First-principles data

Fe<sub>3</sub>Co<sub>2</sub> (space group I4/mmm) by r²SCAN+rVV10 -> density of states within about 0.2 eV of the Fermi energy 0.544 states/eV per atom, DOS spin polarization near E<sub>F</sub> -54.06 %, largest on-site spin moment 2.770 μB
Sc<sub>4</sub>TiCd<sub>5</sub> (space group P4/mmm), ε<sub>biax</sub> = +0.5% in the (110) plane by HSE06 -> density of states within about 0.2 eV of the Fermi energy 0.535 states/eV per atom, DOS spin polarization near E<sub>F</sub> -4.91 %, largest on-site spin moment 1.183 μB
Mo<sub>8</sub>Zn (space group I4/mmm) by PBEsol -> density of states within about 0.2 eV of the Fermi energy 0.782 states/eV per atom
TaTi3P4 (space group C2), at 16 GPa by SCAN -> density of states within about 0.2 eV of the Fermi energy 0.796 states/eV per atom
La<sub>3</sub>Mg<sub>4</sub>Lu (space group P4/mmm) by HSEsol -> density of states within about 0.2 eV of the Fermi energy 0.875 states/eV per atom
WAu<sub>4</sub> (space group I4/m) by HSE06 (remark: doubtful: the average over energy may be far from the value at the Fermi level itself, and can even change the other way) -> density of states within about 0.2 eV of the Fermi energy 0.674 states/eV per atom
Fe5CoNi (space group Cm), -1.5% biaxial strain in the (100) plane by GAM -> density of states within about 0.2 eV of the Fermi energy 0.798 states/eV per atom, DOS spin polarization near E<sub>F</sub> -65.90 %, largest on-site spin moment 2.895 μB, strain energy 5.151 meV/atom, direction-averaged in-plane stress σ<sub>ip</sub> (positive for tension) -3.997 GPa
Zr<sub>5</sub>Ru<sub>4</sub>In (space group P4/mmm) by HSEsol+SOC (remark: doubtful) -> density of states within about 0.2 eV of the Fermi energy 0.208 states/eV per atom
TaIr<sub>2</sub> (space group Fd-3m) by HSE06 -> density of states within about 0.2 eV of the Fermi energy 0.947 states/eV per atom
LaNi<sub>2</sub>Ga (space group P6<sub>3</sub>/mmc) by PBEsol -> density of states within about 0.2 eV of the Fermi energy 0.731 states/eV per atom, Hill shear modulus 37.19 GPa, VRH-averaged elastic modulus E 98.38 GPa, elastic stiffness c11 176.8 GPa, elastic stiffness c12 75.75 GPa, elastic stiffness c13 55.48 GPa
Pb<sub>2</sub>SnHgS<sub>4</sub> (space group P2/m) by HSE06 -> density of states within about 0.2 eV of the Fermi energy 0.043 states/eV per atom
Nb<sub>4</sub>Ir<sub>3</sub>Pt (space group P2/m), pressure: 7.5 GPa by LDA -> density of states within about 0.2 eV of the Fermi energy 0.795 states/eV per atom
AlIrNiGa (space group F-43m) by r²SCAN-L -> density of states within about 0.2 eV of the Fermi energy 0.539 states/eV per atom, average Fermi velocity 5.438 10⁵ m/s
Ti2MnRh2CoAl2 (space group P-4m2) by HSE06 -> density of states within about 0.2 eV of the Fermi energy 0.030 states/eV per atom
InNbS3 (space group P21/m), -0.5% biaxial strain in the (100) plane by r²SCAN-L -> density of states within about 0.2 eV of the Fermi energy 0.208 states/eV per atom
RuNi6Cu (space group P4/mmm) by HSE12 (remark: doubtful: it relaxed to a cell whose proportions differ from the given one's by over 8%) -> density of states within about 0.2 eV of the Fermi energy 0.299 states/eV per atom, DOS spin polarization near E<sub>F</sub> -44.64 %, largest on-site spin moment 2.117 μB